Within DFT (r2SCAN), Si: the Si(001) surface with 3 P and 3 H added, and 2 Si removed, structure 3095c7 is found to have an energy from the start of -1.00 eV.